1. La₂TiIrO₆ in P2₁/c, (100) surface plane: r²SCAN surface energy 0.74 J/m2